DFT results

[r²SCAN+rVV10 with HSE06 band edges] cubic BaF2(110)/monoclinic LaTaO4(001) heterostructure: valence offset (film less substrate) = -3.21 eV, conduction offset (film less substrate) = 0.631 eV
[r²SCAN+rVV10 with HSE06 band edges] cubic AgBr(100)/tetragonal PbTiO3(100) heterostructure: valence offset (film less substrate) = 0.685 eV, conduction offset (film less substrate) = -0.229 eV
[r²SCAN+rVV10] tetragonal CuInSe2(110)/tetragonal AlInAs2(100) [zincblende (110)]: work of separation = 1.44 J/m², shortest distance across = 2.36 Å, interface dipole = -0.0340 eV
[r²SCAN+rVV10] orthorhombic SrHfO3(010)/cubic PbTiO3(100): work of separation = 3.02 J/m², shortest distance across = 1.94 Å, interface dipole = -2.46 eV
[r²SCAN+rVV10] P63/mmc Nb2AlC(0001) on Fm-3m MgO(100): shortest distance across = 2.56 Å, interface dipole = 2.67 eV
[r²SCAN+rVV10] cubic RbF(100)/orthorhombic AlInN2(100) [wurtzite (11-20)]: work of separation = 1.09 J/m², shortest distance across = 1.90 Å, interface dipole = -5.84 eV
[r²SCAN+rVV10 with HSE06 band edges] Zn(0001)/TiO2-terminated cubic perovskite-type BaTiO3(001) stack: electron barrier = 0.0215 eV
[r²SCAN+rVV10] hexagonal MoS2(0001)/tetragonal AlGaAs2(112) [zincblende (110)]: work of separation = 0.255 J/m², shortest distance across = 3.43 Å, interface dipole = 0.124 eV
[HSE06 with r²SCAN's spin-orbit shift] 1L-ZrS3/1L-Cu2WS4: calculated lower sheet's gap = 2.48 eV, calculated upper sheet's gap = 2.01 eV
[r²SCAN+rVV10] hexagonal Ho(10-10)/CrVO4-type InVO4(011) (remark: this method failed a lab check: work of separation): work of separation = 4.66 J/m²
[r2SCAN] TaB2 on InGaAs2(110): interface energy = 1.38 J/m²
[r²SCAN+rVV10] Fm-3m YB12(110) on Fm-3m PbS(110): shortest distance across = 1.86 Å, interface dipole = 1.64 eV